We ran harmonic transition-state theory on optB88-vdW//rev-vdW-DF2 on the reaction BI3* → BI2* + I* on Mo(321) (remark: the same calculation in rev-vdW-DF2 missed its lab check on barriers; the saddle is mainly another motion than the bond's breaking; a reactant or product has no intact minimum; further bonds break past the saddle) and found that its log10 of the reaction probability per gas-surface collision at 300 °C is 0.0.
We ran LAK on r2SCAN geometries on an O atom (bonded to 2 In and 1 Ga at 1.83 to 2.07 Å) in a-InGaZnO4 obtained at a quenching rate of 3 K ps⁻¹ (pristine, quenched model 6) (remark: such values missed their lab check; a learned potential made the glass) and found that its ¹⁷O NMR quadrupolar coupling parameter C_Q is 4.91 MHz.
We ran r2SCAN+rVV10 on a free-standing (11-20) film of 7 cation layers cut from hexagonal (P-3m1) La2O3 (indexed on a 3.9 × 3.9 × 6.1 Å cell, bare) (remark: not checked against measurements) and found that its mean nearest-neighbor cation–anion distance in cation layer 1 from the surface (two-face average) is 2.330 Å, its mean nearest-neighbor cation–anion distance in cation layer 2 from the surface (two-face average) is 2.467 Å, its mean nearest-neighbor cation–anion distance in cation layer 3 from the surface (two-face average) is 2.454 Å and its mean nearest-neighbor cation–anion distance in cation layer 4 from the surface (two-face average) is 2.437 Å.
When an oxygen–yttrium divacancy (V_O–V_Y) in cubic yttria (charge -2, spin 1/2, on the Y site with 6 O at a mean 2.28 Å, about C1 symmetry, nucleus: Y with 5 O at 2.22 to 2.30 Å, 4.2 Å from the atom with the most spin) is calculated with r2SCAN on HSE06 geometries (remark: hardly checked against measurements for such a metal; the orbital term is left out, and may be large; the isotropic part lacks core polarization), the ⁸⁹Y isotropic hyperfine coupling constant is -90.4 MHz and the axial component b of the ⁸⁹Y hyperfine tensor (where A∥ = a + 2b) is -7.71 MHz.
We ran ωB97M-V//ωB97X-D3(BJ) on the gas-phase abstraction Rh(EtCp)(cod) + CH3 → Rh(cyclo[CH2CH2CHCHCH2CHCHCH])(EtCp) + CH4 (cod: 1,5-cyclooctadiene) (remark: this method missed its lab check on transition metals' reaction enthalpies) and found that its enthalpy change from reactants to products at 298 K is -69.5 kJ mol⁻¹, its reaction free energy ΔG at 100 °C and 1 bar is -71.1 kJ mol⁻¹, its reaction free energy ΔG at 200 °C and 1 bar is -71.4 kJ mol⁻¹, its reaction free energy ΔG at 300 °C and 1 bar is -71.7 kJ mol⁻¹ and its reaction free energy ΔG at 400 °C and 1 bar is -71.9 kJ mol⁻¹.
When a nitrogen substitutional on oxygen (N_O) in zirconium silicate (ZrSiO4) (space group I4_1/amd) (charge +2, spin 1/2, about C1 symmetry, nucleus: Zr with 8 O at 2.04 to 2.53 Å, 3.43 Å from the atom with the most spin) is calculated with HSE06 hybrid DFT (remark: a lower, rearranged state exists; the isotropic part is numerically unsure by about 3 MHz; the isotropic part lacks core polarization), the ⁹¹Zr principal hyperfine coupling constant of smallest magnitude is -2.41 MHz, the ⁹¹Zr hyperfine interaction tensor eigenvalue of second-largest magnitude is -2.48 MHz and the ⁹¹Zr hyperfine interaction tensor eigenvalue of greatest magnitude is -5.83 MHz.
We ran optB88-vdW//rev-vdW-DF2 on the reaction cyclo[C(CH)CCCHCH]* → cyclo[CCCCHCH]* + CH* on Al-terminated D023-ZrAl3(110) (remark: not checked against measurements) and found that its ΔEr (each adsorbed species calculated separately) is 0.47 eV.
When the band of the Si-O stretch of O bonded to Ge and Si (mixed with the Ge-O stretch of O bonded to Ge and Si; one mode per cell) at the reacting site after the step Ge-O-H* + HfCl4 → Ge-O-HfCl3* + HCl (earlier: GeCl4 binds at O-H and loses Cl as HCl, then H2O replaces the grafted group's Cl with OH, releasing HCl (three times)) on alpha-cristobalite SiO2 (101) surface carrying 4.9 × 10¹⁴ single silanols/cm² (cell area 1.6 nm²) is calculated with rev-vdW-DF2 (remark: such values missed their lab check in r2SCAN+rVV10; the product may have lower forms), the harmonic frequency is 967 cm^-1.
When Be on Al's site next to S on N's site in wurtzite AlN (space group P63mc) (charge +1, spin 1/2, about Cs symmetry, nucleus: N with 4 Al at 1.89 to 1.90 Å, 2.89 Å from the atom with the most spin, mean of 2 alike) is calculated with r2SCAN on HSE06 geometries, the ¹⁴N quadrupole coupling constant e²qQ/h is 0.27 MHz and the spin density integrated over the atom's Voronoi cell is 0.051 electrons.
We ran harmonic transition-state theory on RPBE//rev-vdW-DF2 on the surface reaction AlI3(ads) → AlI2(ads) + I(ads) on Al3Sc(111) (Al/Sc termination, Al precoverage 16.4 nm⁻²) (surface cell area 1.16 nm²) (remark: the surface itself rearranges; the layer rearranges into a lower form than its reference; an adsorbed state may be short-lived; counts from the reactant's rearranged layer; may be too fast, as any rise to the separated fragments isn't counted) and found that its log10 of the forward rate constant in s⁻¹ at 200 °C is 11.6, its log10 of the forward rate constant in s⁻¹ at 300 °C is 11.8 and its log10 of the forward rate constant in s⁻¹ at 400 °C is 11.9.
We ran DFT-LDA on polar orthorhombic (Pca21) HfO2 with Sc on 6.25% of the cation sites and compensating vacancies on 1.56% of the O sites ((001) film at -2% biaxial strain, one quasi-random Hf30Sc2O63 cell, uniform polarization reversal through the tetragonal structure) (remark: the same calculation in r2SCAN+rVV10 missed its lab check; real films switch at far lower fields) and found that its intrinsic Ec from the steepest slope of the path (forward) is 14.7 MV/cm and its intrinsic Ec from the steepest slope of the path (backward) is 14.3 MV/cm.
We ran r2SCAN ΔSCF on r2SCAN+rVV10 geometries on an O atom (bonded to C; O-C 1.13 Å) of intact adsorbed Mo(CO)6 on bare (010) β-Ga2O3 (surface concentration Γ = 0.73 nm⁻²) (remark: not checked against measurements; the surface is metastable, as it has a lower form) and found that its initial-state part of the O 1s shift (relative to O bonded to C in gaseous hexacarbonylmolybdenum) is 1.56 eV.
When Si–N bond scission by NH4⁺/HF2⁻ in water for the Si(NHSiH3)(OH)2-NHSiH3 cluster model of silicon nitride (3 extra explicit H2O, [preassociated etchant] = 1 M, associative mechanism) is calculated with ωB97M-V/C-PCM//B3LYP-D4 (remark: this method missed its lab check), the G_rel of the product complex (25 °C, reference: infinitely separated reactants) is -20.1 kJ mol⁻¹.
We ran HSE06-D3(BJ)//r2SCAN+rVV10 on the ligand transfer F* + Hacac → acac* + HF, which hands acac to a top Li atom (originally bonded to 5 F) on LiF(100) (1.18 nm² cell) (remark: not checked against measurements; other bonds change too; the ligand ends on another atom) and found that its reaction energy at infinite separation of both reactants and products is 0.81 eV.
When an intermediate of the gas-phase ligand exchange Ta((CH3)3CN)(N(CH3)2)3 + SiH2I2 → Ta((CH3)3CN)(N(CH3)2)2I + SiH2IN(CH3)2 (singlet, with both the old and the new bonds) is calculated with ωB97X-D3(BJ), the Si–N distance (bond formed in the reaction) is 1.94 Å and the Mayer bond order (MBO) of the Si–N bond created during the reaction is 0.67.
We ran r2SCAN+rVV10 on an isolated Na adatom on Hf(0001) (remark: this method missed its lab check on barriers; the program warned about an electronic state; the slab's magnetism may be an artefact) and found that its adatom migration barrier for hopping in the most favourable direction is 0.027 eV.
We ran r2SCAN molecular dynamics on a recoiling P atom in gallium phosphide (GaP) (space group F-43m) (PKA bonded to 4 Ga, 144-atom supercell, T = 0 K, recoil about 3° off [110] and 33° from the direction to a bonded neighbor, impact parameter 0.2 Å with the P atom 3.9 Å ahead) (remark: not checked against measurements; from the kinematics of one head-on collision with a free atom) and found that its kinematic threshold energy Eth of incident Xe ions for any lasting lattice damage is 24.3 eV and its threshold electron energy for any lasting knock-on damage is 180 keV.
We ran r2SCAN+rVV10 on perovskite SrHfO3 with 1 Bi for Sr and 1 K for Sr in 8 formula units (lowest arrangement found, stress-free, space group Pm) (remark: not checked against measurements) and found that its fractional contribution of oxygen to the valence band edge is 0.86, its fractional contribution of bismuth to the valence band edge is 0.10, its Hf contribution to the conduction band minimum is 0.81, its Sr contribution to the conduction band minimum is 0.09 and its O contribution to the conduction band minimum is 0.07.
When Ga on Al's site next to N on O's site in alpha-Al2O3 (space group R-3c) (charge -1, C1 symmetry, local vibrational mode: the only one) is calculated with RPBE at r2SCAN's lattice (remark: its lab check passed, but had no case like this), the harmonic vibrational frequency is 940 cm^-1.
When a surface O atom (bonded to 2 Hf, and to Zr of the adsorbate; level with the adsorbate-free surface's top heavy atom) beside the adsorbed product of the step Zr(NMe2)4 → Zr(NMe2)3* + NMe2* on bare monoclinic HfO2(-111) (coverage 0.76 per nm²) is calculated with PBEsol ΔSCF on r2SCAN+rVV10 geometries (remark: its lab check passed, but had no case like this; the product may have lower forms), the binding energy Eb of the oxygen 1s level with respect to the vacuum level of the surface without adsorbates (calibrated to one measured line) is 535.50 eV and the ΔBE(O 1s) vs. the substrate peak is -0.15 eV.
We ran HSE06 hybrid DFT on an iridium substitutional on boron (Ir_B) in Al7BN8 (space group Cm) (chemically ordered alloy) (remark: spin-orbit coupling matters here, and is left out; less sure for a partly filled d or f shell; a charge may not be stable; the carriers may be the host's own; the host's gap may be too narrow) and found that its E(−3/−4) - E_VBM is 4.94 eV and its E_CBM - E(−3/−4) is 0.11 eV.
We ran DFT-LDA on polar Pca2₁ ZrO2 with cation-site fractions of 6.25% Sr and 12.5% Ta (no applied stress, one SQS realization with cell contents Zr26Ta4Sr2O64) and found that its average clamped static dielectric constant is 27.6, its static relative permittivity εr along the long axis a at constant strain is 22.4, its constant-strain static dielectric constant, b-axis component is 30.8 and its polar-axis (c) static dielectric constant, strain-clamped is 29.5.
We ran LAK on r2SCAN geometries on an In atom (bonded to 5 O; 3.50 Å from the defect) at an O vacancy (charge +2; the missing O was bonded to 3 In; nearest metals In at 2.3 Å, In at 2.3 Å, In at 2.6 Å, In at 3.0 Å and In at 3.5 Å) in am-In2O3 (remark: such values missed their lab check, which had only other elements; a learned potential made the glass; includes a lasting rearrangement of the glass) and found that its indium-115 quadrupolar coupling C_Q is 241 MHz.
When an O atom (of a hydroxyl; neighbours Zn at 2.08 Å (which has 4 O), Zn at 2.08 Å (5 O), In at 2.18 Å (5 O); H at 0.988 Å; 0.99 Å from the defect) at interstitial H (charge +1; as a hydroxyl; nearest metals Zn at 2.5 Å, Zn at 2.6 Å, Ga at 2.7 Å, In at 2.7 Å and In at 2.9 Å) in In-Ga-Zn oxide (amorphous, 2:2:1 metal atomic ratio) (broadening of 1 eV, energy axis shifted so the ZnO peak matches experiment) is calculated with LAK with a full core hole on r2SCAN geometries (remark: such values missed their lab check; a learned potential made the glass), the photon energy at which the O K-edge absorption cross section first reaches 0.25 Mb is 533.48 eV, the center of mass of the O K-edge XAS spectrum between 528 and 548 eV is 539.37 eV, the photon energy of the 1st of 3 absorption maxima at the oxygen K edge is 536.8 eV, the absorption peak position E_peak at the O K edge (peak 2 of 3) is 538.8 eV and the O K-edge absorption peak energy (3rd of 3 peaks) is 541.6 eV.
We ran LAK on r2SCAN geometries on a Ga atom (with a share of the trapped electrons; neighbours O at 1.85, 1.86 and 1.89 Å; nearest metal In at 2.53 Å; 3.61 Å from the defect) at interstitial H (charge -1; as a hydroxyl; nearest metals Ga at 2.5 Å, Ga at 2.7 Å, In at 2.7 Å, In at 2.7 Å and Zn at 2.8 Å) in In-Ga-Zn oxide (amorphous, 1:4:1 metal atomic ratio) (remark: such values missed their lab check; a learned potential made the glass; metals trap two of the electrons, and in HSE06 such forms are almost never as stable as charge +1; includes a lasting rearrangement of the glass) and found that its gallium-71 quadrupolar coupling C_Q is -11.2 MHz and its asymmetry ηQ of the quadrupole coupling tensor is 0.68.
When Si substituting for Ru at the Σ3 (112)[1-10] symmetric tilt grain boundary in RuAl with the CsCl structure (on the most open Ru site of the GB, 1 solute/0.87 nm²) is calculated with r2SCAN meta-GGA (remark: not checked against measurements; the host has moments that may be an artifact), the segregation energy from substitutional solution in the RuAl bulk (negative when the solute is bound) is -0.13 eV.
When the reaction dmap* + HI* → Hdmap* + I* on Cu(111) (Hdmap: 1-dimethylamino-2-propanol, dmap: 1-dimethylamino-2-propoxide) is calculated with RPBE//rev-vdW-DF2 (remark: not checked against measurements), the ΔEr (each adsorbed species calculated separately) is -1.55 eV.
When Al(CH3)2Cl* → Al(CH3)2* + Cl* on Al3Ta(110), Al-terminated, 8.6 CH3O nm⁻² precoverage (surface cell area 1.4 nm²) is calculated with harmonic transition-state theory on optB88-vdW//rev-vdW-DF2 (remark: the same calculation in rev-vdW-DF2 missed its lab check on clean surfaces' barriers; the layer has a lower arrangement that the search missed; the saddle has no imaginary mode on a rigid slab; the surface itself rearranges; the layer rearranges into a higher form than its reference, and a lower one may exist; may be too fast, as any rise to the separated fragments isn't counted), the log10 of the reactive sticking probability at 300 °C, assuming no blocking by the layer is -20.4.
We ran RPBE on a single Mn adatom at an A step (with a square microfacet) of Ru(0001) (remark: the same calculation in r2SCAN+rVV10 missed its lab check on barriers) and found that its terrace hopping barrier, upper terrace is 0.139 eV, its diffusion barrier for hopping along the lower step edge is 0.464 eV, its barrier for adatom descent by rolling over the step edge, from the upper-edge site is 0.383 eV, its excess energy of the hop-down transition state over the terrace-hop transition state is 0.423 eV, its downhill exchange barrier at the step, from the upper edge is 0.699 eV and its Ehrlich–Schwoebel barrier for exchange (step-descent saddle energy minus terrace saddle energy) is 0.739 eV.
When a regular Si-Si bond near the interface of SiO2 on Si0.75Ge0.25(001) strained to Si (1.5 Å into the Si0.75Ge0.25 from interface 1) is calculated with HISS (remark: one site in one model; one charge is only metastable; the same calculation in HSE06 missed its lab check), the thermodynamic charge transition level ε(+2/0) referenced to the Si0.75Ge0.25 valence band maximum is -0.78 eV.
When the reaction Ca(tfac)* + Htfac(g) → Ca(tfac)2* + H* (on O) (tfac = trifluoroacetylacetonate) at a top Ca atom (originally bonded to 5 O) on bare CaO(100) (1.37 nm² cell) is calculated with HSE06-D3(BJ)//r2SCAN+rVV10 (remark: not checked against measurements), the ligand uptake energy (negative = exothermic) is -2.60 eV.
When the removal of one surface atom as GeO(g) on H-terminated Ge(100)-(2×1) (one H on each dimer atom) after adsorption of 0.8 O per nm² (1.28 nm² surface cell) is calculated with RPBE//r2SCAN+rVV10 (remark: not checked against measurements; an upper bound), the minimum removal energy over the sites sampled, any ligands coming from the surface is 2.43 eV.